DFT results

According to SevenNet-l3i5 (machine-learned potential), RbMg4Bi3 [P4/mmm] has a B0 of 18 GPa.
According to PBEsol, CaCrCl6 [R-3] has a B0 of 25 GPa.
At the MACE-MPA-0 (machine-learned potential) level, Sc2FeCo [P4/mmm] shows a B0 of 119 GPa.
At the PBEsol level, VAg6In [P4/mmm] (remark: not the ground state) shows a B0 of 111 GPa.